crystal & symmetry & case & method & result \\
\hline
monoclinic Bi₃Te₂Se₂ & C2/m, monoclinic & Br incorporated on the Se sublattice (Br_Se), dopant: Br, 10% & DFT (LDA) & density of states within about 0.4 eV of the Fermi energy 0.394 states/eV per atom \\
orthorhombic GeO & Pmn2₁, orthorhombic & two-dimensional crystal, 4 monolayers & HISS & computed direct band gap 2.942 eV \\